Within r2SCAN+D3(BJ), Zn incorporated on the Ga sublattice (site 2 of 4) in Ga$_{4}$Te$_{3}$S in P$\bar{3}$m1 (site fraction 1/24) is found to have a substitution energy of 0.69 eV.

Cr substituting for Ge (site 2 of 2) in Ge3N4 in P31c (1 in 12) was studied in LDA (remark: doubtful: it includes the strain energy of another functional's geometry), where its substitution energy equals 0.60 eV.

B incorporated on the Si sublattice (site 3 of 5) in GeSi$_{5}$ in Cc (site fraction 1/60) was studied in r²SCAN (remark: doubtful), where its substitution energy equals 0.76 eV.

Within r²SCAN, In incorporated on the Zn sublattice (site 2 of 2) in Zn$_{2}$SnGeO$_{6}$ in R3 (site fraction 1/8) (remark: doubtful) is found to have a substitution energy of 1.21 eV.

Within r2SCAN-L, Ag incorporated on the Al sublattice (next to 10 Al and 2 Mo) in MoAl$_{5}$ in C2/c (site fraction 1/30) (remark: doubtful: it includes the strain energy of another functional's geometry) is found to have a substitution energy of 0.58 eV.

Within SG4, Mg incorporated on the In sublattice in La$_{4}$InGa$_{2}$ in R$\bar{3}$m (site fraction 1/4) (remark: doubtful: it includes the strain energy of another functional's geometry) is found to have a substitution energy of 0.56 eV.

Within r²SCAN, Ti incorporated on the Nb sublattice in Ta$_{2}$NbMo$_{5}$ in I4/mmm (site fraction 1/4) is found to have a substitution energy of 0.08 eV.

Within PET-OMAD-S (machine-learned potential), Nb substituting for Ta in TaIr in I41/amd (1 in 18) is found to have a substitution energy of 0.15 eV.

Cl incorporated on the Te sublattice in Zn$_{4}$Se$_{3}$Te in Pmm2 (site fraction 1/4) was studied in r2SCAN+D4, where its substitution energy equals 0.36 eV.

Within mBEEF, P incorporated on the As sublattice (next to 6 Rh and 3 Sc) in ScRhAs in P31m (site fraction 1/9) (remark: doubtful: the cell isn't fully relaxed) is found to have a substitution energy of -0.18 eV.

B substituting for C (next to 3 Mo and 3 Ti) in Ti5Mo3C2N2 in C2 (1 in 6) was studied in PET-OMAD-S (machine-learned potential), where its substitution energy equals 0.79 eV.

Fe incorporated on the Ir sublattice in ZrIrP in P31m (site fraction 1/9) was studied in MACE-MPA-0 (machine-learned potential), where its substitution energy equals -0.05 eV.

Within HSE06, Ga incorporated on the Pb sublattice (next to 4 S and 2 Se) in PbSnSSe in P2/m (site fraction 1/8) (remark: doubtful: the cells may differ in a second way, such as a distortion that only some of them made, so their differences needn't come from the stated change) is found to have a substitution energy of 0.70 eV.

Nb incorporated on the Ta sublattice in TiTaMoAl in P4mm (site fraction 1/8) was studied in PBEsol, where its substitution energy equals -0.02 eV.

Within PBEsol, In incorporated on the Mg sublattice (13-fold site) in Mg$_{6}$PtGa$_{2}$ in P31m (site fraction 1/36) is found to have a substitution energy of 0.14 eV.

Cr incorporated on the Ta sublattice in Ta$_{2}$O$_{5}$ in Cmmm (site fraction 1/8) was studied in PBEsol, where its substitution energy equals 4.70 eV.

Sn incorporated on the Al sublattice (next to 2 As and 2 P) in Ga$_{4}$Al$_{2}$P$_{3}$As$_{3}$ in Pm (site fraction 1/4) was studied in r²SCAN, where its substitution energy equals 2.27 eV.

Pb incorporated on the Al sublattice in B2 CoAl in Pm$\bar{3}$m (site fraction 1/16) was studied in r²SCAN, where its substitution energy equals 4.12 eV.

Lu incorporated on the Y sublattice (17-fold site) in Y$_{3}$Ag$_{3}$Ga$_{8}$ in C2/m (site fraction 1/6) was studied in rMS-RPBEl (remark: doubtful: it includes the strain energy of another functional's geometry), where its substitution energy equals 0.38 eV.

Rh substituting for Ni in NiO in R-3m (1 in 14) was studied in PBEsol, where its substitution energy equals 1.83 eV.

Within r2SCAN+rVV10, Mg incorporated on the vanadium sublattice in 211 MAX phase V$_{2}$AlC (site fraction 1/16) is found to have a substitution energy of 2.05 eV.

Within MACE-MPA-0 (machine-learned potential), Si incorporated on the Bi sublattice in Ag$_{2}$SnBiTe$_{4}$ in P2/m (site fraction 1/4) is found to have a substitution energy of 1.04 eV.

Within SevenNet-l3i5 (machine-learned potential), P substituting for Te in Sc2TeSe in R3m (1 in 7) is found to have a substitution energy of -0.55 eV.

Within LDA, Sn incorporated on the Cr sublattice (site 1 of 2) in Cr$_{3}$C$_{2}$ in Cmcm (site fraction 1/18) (remark: doubtful: it includes the strain energy of another functional's geometry) is found to have a substitution energy of 5.20 eV.

Ni incorporated on the Al sublattice (site 3 of 4) in CaY$_{3}$Al$_{8}$ in R3m (site fraction 1/32) was studied in HSE06, where its substitution energy equals 0.13 eV.

V substituting for Ga in zinc-blende GaN in F-43m (1 in 16) was studied in PET-OMat-S+D3(BJ) (machine-learned potential), where its substitution energy equals 0.63 eV.

Cu substituting for Cd in CdZn4O5 in I-4m2 (1 in 5) was studied in HSE06 (remark: doubtful: it includes the strain energy of another functional's geometry), where its substitution energy equals 1.12 eV.

Within r2SCAN+rVV10, Ge incorporated on the N sublattice (site 3 of 3) in Y$_{2}$C$_{3}$N$_{6}$ in C2/m (site fraction 1/18) is found to have a substitution energy of 6.01 eV.

Zn incorporated on the Al sublattice in Mg$_{3}$Ag$_{4}$Al in R$\bar{3}$m (site fraction 1/4) was studied in LDA (remark: doubtful: it includes the strain energy of another functional's geometry), where its substitution energy equals 0.25 eV.

Cr incorporated on the Fe sublattice in FeZrBr$_{6}$ in C2/m (site fraction 1/4) was studied in PET-OMat-S (machine-learned potential) (remark: doubtful: it includes the strain energy of another functional's geometry), where its substitution energy equals -0.93 eV.

Within rSCAN, Te incorporated on the S sublattice (site 1 of 3) in orpiment (As$_{2}$S$_{3}$) (site fraction 1/24) (remark: doubtful: it includes the strain energy of another functional's geometry) is found to have a substitution energy of 0.34 eV.

Zn substituting for Mn (next to 4 Ge and 4 Mn) in inverse Heusler Mn2CoGe in F-43m (1 in 16) was studied in r²SCAN (remark: doubtful: the run may have ended in a false, metastable or unconverged electronic or spin state), where its substitution energy equals -0.06 eV.